DFT results

Q: What does LDA give for AlGa₄InP₆ [#156]?
A: The theoretical bandgap energy is 0.87 eV.

Q: What does r2SCAN give for LiKSe [#62]?
A: The theoretical bandgap energy is 3.32 eV.

Q: What does DD-RSH-CAM give for Nb₂YLaO₈ [#82]?
A: The theoretical bandgap energy is 7.03 eV.

Q: What does r2SCAN+rVV10 give for NiPdGe [#129] ((110) biaxial strain, ε = +0.75%)?
A: The theoretical bandgap energy is 0.00 eV.